Simulation summary

r2SCAN predicts that a (010) film of V3W3Cr2 (about 8 Å thick ({110} on the underlying tetragonal axes)) has a mean density of states in a window of roughly ±0.2 eV centred on E_F of 0.744 states/eV per atom.
BEEF-vdW gives Ti2WCuAl8 (space group No. 38) a mean density of states in a window of roughly ±0.4 eV centred on E_F of 0.444 states/eV per atom.
r2SCAN predicts that the (1 0 0) surface of SrNi4In2 (space group No. 140) (d_slab = 7.8 Å) has an avg. NN distance r_NN of 2.545 angstrom, a slab thickness d between the centres of the outermost atoms of 6.749 angstrom and a minimum interatomic distance of 2.363 angstrom.
r2SCAN gives Ag at the Hg position in CdHg2S3 (space group No. 36) (1 out of 12) an a-axis length of 12.50 angstrom, a unit-cell parameter b of 7.216 angstrom, a unit cell dimension c of 6.819 angstrom, a mean distance between the dopant and its 4 nearest neighbours of 2.518 angstrom and a relative variation of the volume per atom of -0.797 %.
PBEsol predicts that Ni at the Cu position in CuWO3F2 (space group No. 11) (1 out of 4) has a total magnetization of the cell of 5 Bohr magnetons and a maximum site-projected spin moment of 1.717 Bohr magnetons.
r2SCAN gives neutral antisite As on the P sublattice (site 3 of 3) in Al7P3As4 (space group No. 1) (28-site supercell) an average outward displacement of the defect's nearest neighbors of 0.059 angstrom and a largest atomic shift in the host crystal of 0.064 angstrom.
r2SCAN predicts that Rh at the Co position in CsCl-type CoFe (1 out of 16) has a mean density of states in a window of roughly ±0.4 eV centred on E_F of 0.487 states/eV per atom, a spin polarization near the Fermi level of -47.62 %, a total magnetization of the cell of 76.11 Bohr magnetons and a maximum site-projected spin moment of 3.059 Bohr magnetons.
HSE06 gives the (1 1 0) surface of half-Heusler ScPtSn (d_slab = 11.2 Å) (remark: doubtful: it includes the strain energy of another functional's geometry) an E_surf of 1.30 J m-2.
PBEsol predicts that the (0 1 0) surface of In2GaP2As (space group No. 8) (d_slab = 10.2 Å) has a CBM depth below vacuum of 4.18 eV.
PBEsol predicts that ordered Mg1.5Zn1.5Ga (space group No. 63) has an E_f of -0.09 eV/atom.
SG4 gives a neutral vacant Te site (site 3 of 4) in ordered Cd0.125Zn0.875Se0.25Te0.75 (space group No. 25) (vs. pure elements, 32 atoms/cell) (remark: doubtful: it includes the strain energy of another functional's geometry) a defect formation enthalpy ΔH_f of 2.81 eV.
PBEsol gives the (11-20) surface of BaSrPtGe (space group No. 160) (d_slab = 8.8 Å) a mean density of states in a window of roughly ±0.2 eV centred on E_F of 0.909 states/eV per atom.
r2SCAN gives CaPtPdGe2 (space group No. 119) a mean density of states in a window of roughly ±0.4 eV centred on E_F of 0.482 states/eV per atom.
HSE06 gives the (1 0 0) surface of Sr2MnO3F (space group No. 129) (d_slab = 9.5 Å) (remark: not the ground state) a VBM depth below vacuum of 3.54 eV.
r2SCAN predicts that the (10-10) surface of C14 Laves phase CaCd2 (d_slab = 5.1 Å) has a work function φ of 3.04 eV.
r2SCAN predicts that Ga at the B position in ZrCo3B2 (space group No. 191) (1 out of 12) has a substitution energy of 0.94 eV.
HSE06 gives BaRh3Ge2 (space group No. 191) (remark: doubtful) a mean density of states in a window of roughly ±0.4 eV centred on E_F of 0.282 states/eV per atom.
r2SCAN gives ordered TaW0.5Mo0.5N2 (space group No. 10) an a-axis length of 4.923 angstrom, a unit-cell parameter b of 2.908 angstrom and a unit cell dimension c of 5.793 angstrom.
PBEsol gives Cd at the Bi position (3-fold site) in CaBi2TiO6 (space group No. 146) (1 out of 6) (remark: doubtful: the moment doesn't fit the electron count, so bands are partly filled on this k-mesh) a total magnetization of the cell of 0.875 Bohr magnetons and a maximum site-projected spin moment of 0.161 Bohr magnetons.
r2SCAN gives TlHgInCl6 (space group No. 149) an a-axis length of 6.787 angstrom, a ρ of 4.391 g cm⁻³, an avg. NN distance r_NN of 2.629 angstrom and a mean bond length at the Cl site for 2-fold coordination of 2.614 angstrom.
optB86b-vdW gives Au at the Sn position in Ruddlesden-Popper Ba2SnO4 (space group No. 139) (1 out of 5) a total magnetization of the cell of 1 Bohr magnetons and a maximum site-projected spin moment of 0.369 Bohr magnetons.
PBEsol+SOC predicts that the (1 0 1) surface of Pd5Ni (space group No. 123) (d_slab = 5.3 Å) has a work function φ of 5.06 eV.
HSE06 gives a neutral vacant In site (site 2 of 2) in In2GaN3 (space group No. 157) (36-site supercell) a total magnetization of the cell of 3 Bohr magnetons and a maximum site-projected spin moment of 0.571 Bohr magnetons.
HSE06 gives the (110) surface of Nb2Au3 (space group I4/mmm) (6.1 Å film) a mean density of states in a window of roughly ±0.2 eV centred on E_F of 0.581 states/eV per atom.